With DFT (r2SCAN), we obtain for Sc2Ni2Ge [Immm] an atomic volume of 15.6 Å³/atom.

With DFT (r2SCAN), we obtain for tetragonal Mg4As2O [I4/mmm] an atomic volume of 16.4 Å³/atom.

Calculations on monoclinic Y10PN [P2/m] (+1% (001) biaxial strain) with PET-OMat-S (machine-learned potential) yield an atomic volume of 29.1 Å³/atom.

With SCAN+rVV10, we obtain for Ba2RuN2 [I4/mmm] an atomic volume of 22.4 Å³/atom.

Calculations on tetragonal ordered Mg0.5Hg0.5S [I-42d] with DFT-PBEsol yield an atomic volume of 23.8 Å³/atom.

With hybrid DFT (HSE06), we obtain for orthorhombic ordered Hf0.2Zr0.8 [Immm] an atomic volume of 23.0 Å³/atom.

Calculations on rhombohedral Zn2Pb3SeTe4 [R3m] with optB88-vdW yield an atomic volume of 36.6 Å³/atom.

With MACE-MPA-0 (machine-learned potential), we obtain for Mo6B3C [Amm2] an atomic volume of 11.2 Å³/atom.